Computed values

With PBEsol+DMFT, we obtain for In substituting for Ti (site 2 of 2) in AgCrTiS4 (space group P2) (1 in 4) a largest long-lived d-shell local moment in the paramagnetic state of 3.062 Bohr magnetons and a largest unscreened (instantaneous) d-shell local moment of 3.301 Bohr magnetons.
With rev-vdW-DF2, we obtain for SrPdRhGe2 (space group P4/nmm) an electronic density of states near the Fermi level (within about 0.4 eV) of 0.447 states/eV per atom.
With TASK, we obtain for a neutral Ti-on-Si antisite in TiPd5Si (space group P4/mmm) (28-atom cell) an electronic density of states near the Fermi level (within about 0.4 eV) of 0.328 states/eV per atom.
With DFT-PBEsol, we obtain for Sn at the In position in Hf3Rh2In3 (space group P31m) (1 in 18) an electronic density of states near the Fermi level (within about 0.4 eV) of 0.451 states/eV per atom.
With DFT-PBEsol, we obtain for Ti3W3Al2 (space group R32) a cell volume per atom of 15 Å^3/atom.
With DFT-PBEsol, we obtain for a (100) slab of Rb2PBr5 (about 12 Å thick (on the ordered crystal's own axes)) an a-axis length of 7.706 Å, a unit-cell parameter b of 9.271 Å, an average nearest-neighbor distance of 2.711 Å and a thickness t measured between outermost atomic centres of 11.23 Å.
Calculations on a (110) slab of Ti2ZnGe3 (about 8 Å thick (on the ordered crystal's own axes), with Zr for the outermost Ti) with HISS yield a computed band-gap energy of 0.0 eV.
Calculations on a (100)-oriented surface of MnCo4 (space group I4/m) (8.2 Å film) with DFT-r2SCAN yield an average nearest-neighbor distance of 2.389 Å, a slab thickness between the outermost nuclei of 7.523 Å and a minimum atomic pair distance r_min of 2.331 Å.
With PBEsol+DMFT, we obtain for Cs2VF4 (space group I4/mmm) (remark: not the ground state) a largest long-lived d-shell local moment in the paramagnetic state of 2.967 Bohr magnetons and a largest unscreened (instantaneous) d-shell local moment of 3.001 Bohr magnetons.
With rev-vdW-DF2, we obtain for a neutral Pt vacancy (site 3 of 4) in Pt9InSn2 (space group P4/mmm) (24-atom cell) an electronic density of states near the Fermi level (within about 0.4 eV) of 0.490 states/eV per atom.
With r2SCAN+D3(BJ), we obtain for N substituting for O (site 3 of 6) in CsAuI4O12 (space group C2) (4.17% N) (remark: doubtful: it relaxed to a cell whose proportions differ from the given one's by over 8%) a total spin moment per cell of 1 Bohr magnetons and a largest local spin magnetic moment μ_spin of 0.714 Bohr magnetons.
With DFT-PBEsol, we obtain for Au substituting for Zn (site 1 of 4) in Cd2Zn4S3Se3 (space group Pm) (1 in 8) a substitutional energy of 2.3 eV.